Computed values

V3Cr2Co in P4/mmm by r²SCAN -> magnetization M 0.07 Bohr magnetons per atom
Al3Cr2Sc4C3 in No. 15 by r²SCAN -> magnetization M 0.00 Bohr magnetons per atom
Pt2Pd3Ni2 in No. 12 by r²SCAN -> magnetization M 0.54 Bohr magnetons per atom
CrTiB in No. 12 by r²SCAN -> magnetization M 0.00 Bohr magnetons per atom
MnNa4TeO6 in No. 5 by r²SCAN+U -> magnetization M 0.00 Bohr magnetons per atom
Pt4NiLa2Sb3 in No. 115 by r²SCAN -> magnetization M 0.08 Bohr magnetons per atom
ordered Hf0.5Zr0.5Fe in No. 225 by r²SCAN -> magnetization M 0.00 Bohr magnetons per atom
Ba4Mn3O10B in No. 38 by r²SCAN+U -> magnetization M 0.00 Bohr magnetons per atom
PuAgRb2Cl6 in No. 87 by r²SCAN+rVV10 -> magnetization M 0.50 Bohr magnetons per atom
FeCoRuAl in F-43m by r²SCAN -> magnetization M 1.18 Bohr magnetons per atom
NpCsTe2 in No. 194 by r²SCAN+rVV10 -> magnetization M 1.00 Bohr magnetons per atom
CrFe5Rh6 in Immm by r²SCAN -> magnetization M 1.55 Bohr magnetons per atom
Al9Fe2 in No. 14 by r²SCAN -> magnetization M 0.08 Bohr magnetons per atom
PdNiCuSe4 in No. 74 by r²SCAN -> magnetization M 0.14 Bohr magnetons per atom
MnTiAs2 in No. 164 by r²SCAN -> magnetization M 1.05 Bohr magnetons per atom
AuCo2S4 in No. 227 by r²SCAN -> magnetization M 0.00 Bohr magnetons per atom